Al₂SbO₆ (P4₂/mnm) by r2SCAN (remark: metallic, and in good metals electrons carry most of the heat) => bulk over shear modulus 1.98, longitudinal sound speed 8.50 km/s, transverse sound speed 4.67 km/s, mean sound speed 5.21 km/s, Debye temperature 723 K, minimum lattice thermal conductivity 2.2 W/(m K)